First-principles data

formula, space group, case, functional, remark, oxygen-17 hyperfine interaction tensor eigenvalue closest to zero [MHz], intermediate-magnitude principal value of the ¹⁷O hyperfine tensor [MHz], ¹⁷O principal hyperfine coupling constant (largest in magnitude) [MHz], core-polarization contribution to the ¹⁷O isotropic hyperfine coupling constant [MHz]
θ-Al2O3, C2/m, "Mg on Al's site next to Si on Al's site, charge +1, spin 1/2, on the Al site with 4 O at a mean 1.77 Å and the Al site with 6 O at a mean 1.93 Å, about C1 symmetry, nucleus: O with 2 Al at 1.83 to 1.96 Å and 1 Mg at 2.12 Å, with the most spin", hybrid DFT (HSE06), "HSE06, which gave the structure, may spread the hole too far", 70.7, 71.1, -292, 101
antiferrodistortive SrTiO₃, -, "point defect Os(Ti), charge +3, spin 1/2, about C1 symmetry, nucleus: O with 1 Os at 1.87 Å, 1 Ti at 2.16 Å and 2 Sr at 2.81 to 2.82 Å, 1.87 Å from the atom with the most spin, mean of 2 alike", hybrid DFT (HSE06), some of the distortion may be the host's own, 10.1, 10.7, -41.7, 14.0
monoclinic HfO2, P21/c, "Sc on Hf's site next to Y on Hf's site, charge -1, spin 1/2, about C1 symmetry, nucleus: O with 3 Hf at 2.04 to 2.18 Å, 2.7 Å from the atom with the most spin", hybrid DFT (HSE06), this charge is never the stable one, -1.19, -1.61, -28.2, 7.46
zircon (ZrSiO₄), -, "Hᵢ-La(Zr) complex, charge +2, spin 1, about C1 symmetry, nucleus: O with 1 Si at 1.64 Å and 2 Zr at 2.15 to 2.79 Å, with the most spin", hybrid DFT (HSE06), the defect's images may have set the spin's place, 31.3, 31.9, -123, 43.5
ordered Hf₀.₅Zr₀.₅O₂, #7, "Ti(Hf)-C(O) complex, polar orthorhombic phase, Hf and Zr in alternate (001) planes, charge +1, spin 1/2, on the O site with 2 Hf and 1 Zr at a mean 2.11 Å, about C1 symmetry, nucleus: O with 2 Zr at 2.00 to 2.08 Å and 1 Ti at 2.33 Å, 2.64 Å from the atom with the most spin", hybrid DFT (HSE06), this charge is never the stable one, -8.75, -8.89, -21.4, 3.20
c-In₂O₃, -, "N(O)-Al(In) complex, charge 0, spin 1/2, on the In site with 6 O at a mean 2.18 Å, about C1 symmetry, nucleus: O with 1 Al at 2.01 Å and 3 In at 2.21 to 2.26 Å, 2.68 Å from the atom with the most spin", hybrid DFT (HSE06), -, -9.63, -9.88, -43.3, 9.28
baddeleyite (ZrO₂), -, "Y(Zr)-C(O) complex, charge 0, spin 1/2, on the O site with 3 Zr at a mean 2.09 Å, about C1 symmetry, nucleus: O with 1 C at 1.44 Å and 3 Zr at 2.24 to 2.26 Å, 1.44 Å from the atom with the most spin", hybrid DFT (HSE06), -, 1.79, 3.61, -33.7, 8.80
bixbyite Y₂O₃, -, "Hf(Y)-Al(Y) complex, charge 0, spin 1/2, on the Y site with 6 O at a mean 2.28 Å and the Y site with 6 O at a mean 2.28 Å, about C1 symmetry, nucleus: O with 1 Hf at 2.08 Å and 3 Y at 2.27 to 2.33 Å, 4.16 Å from the atom with the most spin", hybrid DFT (HSE06), -, -11.9, -12.1, -19.2, 1.33
HfSiO₄, #141, "Si(Hf)-Si(Hf) complex, charge +3, spin 3/2, about C1 symmetry, nucleus: O with 1 Si at 1.70 Å and 1 Hf at 2.36 Å, with the most spin", hybrid DFT (HSE06), -, 28.6, 30.1, -101, 37.0
α-quartz SiO2, P3221, "Zr on Si's site next to interstitial Li, charge 0, spin 1/2, about C2 symmetry, nucleus: O with 2 Si at 1.62 Å, 3.51 Å from the atom with the most spin, mean of 2 alike", hybrid DFT (HSE06), -, -1.18, -1.29, -2.51, 0.18
MgO, -, "point defect Hg(Mg), charge +1, spin 1/2, about D4h symmetry, nucleus: O with 5 Mg at 2.09 to 2.17 Å and 1 Hg at 2.17 Å, 2.17 Å from the atom with the most spin, mean of 4 alike", hybrid DFT (HSE06), -, -5.54, -5.85, -101, 26.6
tetragonal GeO₂, -, "vanadium substitutional on Ge, charge 0, spin 1/2, about D2h symmetry, nucleus: O with 2 Ge at 1.87 to 1.90 Å and 1 V at 1.91 Å, 1.91 Å from the atom with the most spin, mean of 4 alike", hybrid DFT (HSE06), -, 1.95, 6.25, 11.6, -2.38
A-type La₂O₃, -, "Y(La)-N(O) complex, charge 0, spin 1/2, on the O site with 6 La at a mean 2.73 Å, about Cs symmetry, nucleus: O with 4 La at 2.37 to 2.45 Å, 3.16 Å from the atom with the most spin", hybrid DFT (HSE06), -, 0.23, 0.31, -4.54, 1.06
beta-Ga₂O₃, -, "Be(Ga)-Be(Ga) complex, charge -1, spin 1/2, on the Ga site with 4 O at a mean 1.84 Å and the Ga site with 4 O at a mean 1.84 Å, about Cs symmetry, nucleus: O with 2 Be at 1.81 Å and 1 Ga at 2.12 Å, with the most spin", hybrid DFT (HSE06), -, 70.9, 73.4, -327, 114
wurtzite ZnO, P63mc, "Ag on Zn's site next to Ga on Zn's site, charge +1, spin 1/2, about C1 symmetry, nucleus: O with 3 Zn at 1.93 to 1.99 Å and 1 Ag at 2.08 Å, 2.08 Å from the atom with the most spin", hybrid DFT (HSE06), -, 2.31, 2.50, -69.1, 20.3
anatase TiO2, I41/amd, "Cr on Ti's site, charge +1, spin 1/2, about Cs symmetry, nucleus: O with 2 Ti at 1.88 to 1.92 Å and 1 Cr at 2.07 Å, 2.07 Å from the atom with the most spin", hybrid DFT (HSE06), -, 1.78, 5.63, -10.4, 1.40
hexagonal BN, -, "O(N)-B(N) complex, at the measured lattice, charge 0, spin 1/2, about C1 symmetry, nucleus: O with 3 B at 1.44 to 1.53 Å, part of the defect, 2.62 Å from the atom with the most spin", hybrid DFT (HSE06), -, 1.44, -2.15, 2.36, 0.90